First-principles data

tetragonal Pt-Cu-Al compound Pt2CuAl in No. 123, (111) facet, terminated by Pt2CuAl over Pt2CuAl
functional: r2SCAN
direction-averaged surface stress (tensile positive): 3.2 N/m

orthorhombic lanthanum rhodium silicide (LaRh5Si2) in No. 71, (100) facet, terminated by LaRh5Si2 over LaRh5Si2
functional: r2SCAN
direction-averaged surface stress (tensile positive): 1.8 N/m

hexagonal yttrium scandium nickel telluride (Y3Sc3NiTe2) in No. 189, (10-10) facet, terminated by Y over Te
functional: r2SCAN
direction-averaged surface stress (tensile positive): 0.1 N/m

orthorhombic Y-Ag-Ga compound Y3Ag3Ga8 in No. 71, (100) facet, terminated by Y3Ag3Ga8 over Y3Ag3Ga8
functional: r2SCAN
direction-averaged surface stress (tensile positive): 2.6 N/m